DFT results

compound & space group & case & method & remark & result & experiment \\
\hline
monoclinic VTaZrSi6 & P2 & - & PBEsol & - & lowest q = 0 optical phonon frequency ν_opt (minus sign if imaginary) 113.9 cm^-1; dimensionless electron–phonon coupling λel-ph 0.227; electron mean free path λ (300 K) 14.23 nm & - \\
cubic AlPt3 & Pm-3m & - & CHGNet 0.3.0 (machine-learned potential) & - & lowest q = 0 optical phonon frequency ν_opt (minus sign if imaginary) 41.82 cm^-1 & - \\
La2CdSi & Pmmm & - & MACE-MPA-0 (machine-learned potential) & doubtful: it relaxed to a cell whose proportions differ from the given one's by over 8% & lowest q = 0 optical phonon frequency ν_opt (minus sign if imaginary) 57.76 cm^-1 & - \\
tetragonal Al2CaSe4 & I-4 & - & PET-OMat-S (machine-learned potential) & - & lowest q = 0 optical phonon frequency ν_opt (minus sign if imaginary) 64.94 cm^-1 & - \\
Sc2OSeF2 & R-3m & - & PBEsol & - & lowest q = 0 optical phonon frequency ν_opt (minus sign if imaginary) 83.50 cm^-1; relative permittivity εr (electronic contribution, averaged over directions) 6.645; directionally averaged long-wavelength refractive index 2.578; birefringence (ne − no) -0.130 & - \\
cubic AlN & F-43m & shear strain of +3.6% between the [001] and [110] directions & PBEsol & - & lowest q = 0 optical phonon frequency ν_opt (minus sign if imaginary) 636.0 cm^-1 & - \\
cubic CoNb3 & Fm-3m & - & optB88-vdW & - & lowest q = 0 optical phonon frequency ν_opt (minus sign if imaginary) 169.4 cm^-1 & - \\
AlB2-type Ga2Ba & - & - & HSE06 & - & lowest q = 0 optical phonon frequency ν_opt (minus sign if imaginary) 77.96 cm^-1 & - \\
monoclinic AlB3SbAs3 & Pm & - & HSE06 & - & lowest q = 0 optical phonon frequency ν_opt (minus sign if imaginary) 84.79 cm^-1 & - \\
triclinic Ge4RuP4 & P1 & (001)-plane biaxial strain: +3%, cell clamped out of plane & PET-MAD-S 1.6 (machine-learned potential) & - & lowest q = 0 optical phonon frequency ν_opt (minus sign if imaginary) 127.3 cm^-1 & - \\
Ge2MgS2Te & P3m1 & - & PBEsol & - & lowest q = 0 optical phonon frequency ν_opt (minus sign if imaginary) 54.00 cm^-1 & - \\
monoclinic Zn2SrF6 & C2/m & - & PBEsol & - & lowest q = 0 optical phonon frequency ν_opt (minus sign if imaginary) 72.41 cm^-1; relative permittivity εr (electronic contribution, averaged over directions) 2.283; directionally averaged long-wavelength refractive index 1.511 & - \\
rhombohedral Au3NiMg2 & R-3m & - & HSE06 & - & lowest q = 0 optical phonon frequency ν_opt (minus sign if imaginary) -30.58 cm^-1 & - \\
hexagonal HfSe & P6_3/mmc & lattice parameters set to TiSe values & PBEsol & - & lowest q = 0 optical phonon frequency ν_opt (minus sign if imaginary) 157.4 cm^-1 & - \\
tetragonal AgPt2Ta & I4/mmm & lattice parameters set to HfPt2Ag values & PBEsol & - & lowest q = 0 optical phonon frequency ν_opt (minus sign if imaginary) 103.3 cm^-1; ρab (phonon-limited, 300 K) 39.14 μΩ·cm; phonon-limited resistivity along the c axis at room temperature 33.47 μΩ·cm; dimensionless electron–phonon coupling λel-ph 0.259; electron mean free path λ (300 K) 8.119 nm & - \\
monoclinic Bi3Sr6IBr2 & C2/m & (001)-plane biaxial strain: +4.5%, cell clamped out of plane & HSE06 & - & lowest q = 0 optical phonon frequency ν_opt (minus sign if imaginary) -30.90 cm^-1 & - \\
tetragonal Ga6AuLa & P4/mmm & ε_biax = -2% in the (100) plane & PBEsol & - & lowest q = 0 optical phonon frequency ν_opt (minus sign if imaginary) 41.46 cm^-1 & - \\
tetragonal CdO & I4/m & +3.6% strain along the [100] axis, no transverse cell relaxation & PET-OMAD-S (machine-learned potential) & - & lowest q = 0 optical phonon frequency ν_opt (minus sign if imaginary) 44.58 cm^-1 & - \\
rhombohedral Cd5SSeTe3 & R3m & - & PBEsol & - & lowest q = 0 optical phonon frequency ν_opt (minus sign if imaginary) 20.66 cm^-1 & - \\
cubic AgLiS & F-43m & - & r2SCAN & - & lowest q = 0 optical phonon frequency ν_opt (minus sign if imaginary) 138.4 cm^-1 & - \\
SrCa3O4 & Pm-3m & - & PBEsol+D3(BJ) & - & lowest q = 0 optical phonon frequency ν_opt (minus sign if imaginary) 149.2 cm^-1; relative permittivity εr (electronic contribution, averaged over directions) 3.882; directionally averaged long-wavelength refractive index 1.970; birefringence (ne − no) 0.000 & - \\
hexagonal SrLiP & P-6m2 & ε_biax = -2.4% in the (11-20) plane & PBEsol & - & lowest q = 0 optical phonon frequency ν_opt (minus sign if imaginary) 143.9 cm^-1 & - \\
orthorhombic AlAu4Hf & Cmmm & - & PBEsol & - & lowest q = 0 optical phonon frequency ν_opt (minus sign if imaginary) 28.64 cm^-1; dimensionless electron–phonon coupling λel-ph 0.199; electron mean free path λ (300 K) 22.38 nm & - \\
chalcopyrite AlAgSe2 & I-42d & - & r2SCAN & - & lowest q = 0 optical phonon frequency ν_opt (minus sign if imaginary) 27.74 cm^-1; relative permittivity εr (electronic contribution, averaged over directions) 6.099; directionally averaged long-wavelength refractive index 2.470 & refractive index = 2.47 (chalcopyrite) \\
trigonal AlSiCN & P3m1 & - & r2SCAN & - & lowest q = 0 optical phonon frequency ν_opt (minus sign if imaginary) 257.8 cm^-1; relative permittivity εr (electronic contribution, averaged over directions) 5.354; directionally averaged long-wavelength refractive index 2.314; birefringence (ne − no) -0.004 & - \\
tetragonal ZrCdAg2S4 & I-42m & ε_biax = -1.5% in the (100) plane & PBEsol & - & lowest q = 0 optical phonon frequency ν_opt (minus sign if imaginary) 28.02 cm^-1 & - \\
tetragonal SnBe2SiAs4 & I-4 & - & HSE06 & - & lowest q = 0 optical phonon frequency ν_opt (minus sign if imaginary) 101.1 cm^-1 & - \\
AgScGeO4 & I-4 & - & MACE-MPA-0 (machine-learned potential) & - & lowest q = 0 optical phonon frequency ν_opt (minus sign if imaginary) 55.34 cm^-1 & - \\
orthorhombic AgLaBaS3 & Cmcm & -1.5% [001] uniaxial strain & HSE06 & - & lowest q = 0 optical phonon frequency ν_opt (minus sign if imaginary) 46.42 cm^-1 & - \\
rhombohedral Sn2HfTe6 & R-3 & external pressure of 2 GPa & optB88-vdW & - & lowest q = 0 optical phonon frequency ν_opt (minus sign if imaginary) 41.41 cm^-1 & - \\
orthorhombic Al5Co & Pmmm & - & EAM (force field) & - & lowest q = 0 optical phonon frequency ν_opt (minus sign if imaginary) 93.80 cm^-1 & - \\
rhombohedral GeSb2Se2Te2 & R-3m & ε_biax = +2% in the (10-10) plane & PET-OMat-S (machine-learned potential) & - & lowest q = 0 optical phonon frequency ν_opt (minus sign if imaginary) -41.32 cm^-1 & - \\